Formula  Space group  Case  Functional  Remark  Result
LaPdGa2  Cmmm  -1% axial strain in the [001] direction  PBE  -  maximum first-shell bond length around gallium 2.608 Å; average strain perpendicular to the loading direction 0.270 %
TaNi3Cu3Ga  Pmmm  -0.8% axial strain in the [100] direction  PBEsol  -  maximum first-shell bond length around gallium 2.652 Å
ordered Ga1.5Al0.5NAs  Cmm2  (001) in-plane biaxial strain of +1%  PBEsol  -  maximum first-shell bond length around gallium 2.078 Å; perpendicular strain ε_⊥ along the (001) normal -1.219 %
In2Ga3As5  Imm2  -  r2SCAN  -  maximum first-shell bond length around gallium 2.486 Å
Ga4B3P7  Cm  +3% axial strain in the [001] direction  PBE  -  maximum first-shell bond length around gallium 2.462 Å; average strain perpendicular to the loading direction -0.427 %
CsGa7  R-3m  -  PBEsol  doubtful  maximum first-shell bond length around gallium 2.830 Å
InGa2As3  Imm2  -  PBEsol  -  maximum first-shell bond length around gallium 2.471 Å
Ga  Cmce  -1% axial strain in the [010] direction  PBEsol  -  maximum first-shell bond length around gallium 2.793 Å; average strain perpendicular to the loading direction 0.282 %